Calculated properties

crystal  space group  case  method  remark  result
anatase TiO2  I41/amd  Ni on Ti's site, net spin 1 μB at charge -1 and 2 μB at charge -2  DD-r²SCAN + one-dimensional multiphonon theory with HSE06 coupling  other routes probably dominate; depends on where the coupling is taken; such values missed their lab check badly, and real capture can be far faster  electron capture cross-section σ_n at 300 K via direct multiphonon emission, defect charge q = -1 before capture 3.2e-20 cm²
zinc blende gallium arsenide  -  Ti_i center, net spin moment: 2 μB for charge +2, 3 μB for charge +1  r²SCAN + one-dimensional multiphonon theory with HSE06 coupling  other routes probably dominate; such values missed their lab check badly, and real capture can be far faster  electron capture cross-section σ_n at 300 K via direct multiphonon emission, defect charge q = +2 before capture 5.8e-24 cm²
wurtzite gallium nitride  P6_3mc  (Al_Ga + Fe_Ga) complex, net spin moment: 5 μB for charge 0, 4 μB for charge -1  r²SCAN + one-dimensional multiphonon theory with HSE06 coupling  one charge would lose its carrier to a band; such values missed their lab check badly, and real capture can be far faster  electron capture cross-section σ_n at 300 K via direct multiphonon emission, defect charge q = 0 before capture 3.5e-20 cm²
monoclinic IGZO (InGaZnO4)  P2/m  (Li_Zn + N_O) complex, cation-ordered structure, O site coordinated by 2 Ga + 2 Zn, average distance 1.99 Å, total magnetic moment 1 μB for q = +3 and 2 μB for q = +2, metastable configuration for q = +2  HSE06 + one-dimensional multiphonon theory  one charge is never the lowest (negative U); from an extrapolated curve; near or past the s-wave limit, so it only shows fast capture; such values missed their lab check badly, and real capture can be far faster  electron capture cross-section σ_n at 300 K via direct multiphonon emission, defect charge q = +3 before capture 9e-13 cm²; electron capture cross-section σ_n at 150 K via direct multiphonon emission, defect charge q = +3 before capture 5.2e-13 cm²; electron capture cross-section σ_n at 450 K via direct multiphonon emission, defect charge q = +3 before capture 1.1e-12 cm²; direct multiphonon rate coefficient for electron capture at T = 300 K into the defect with initial charge q = +3 2.1e-05 cm³/s; thermal activation energy of σ_n near 300 K, electron capture at q = +3 0.02 eV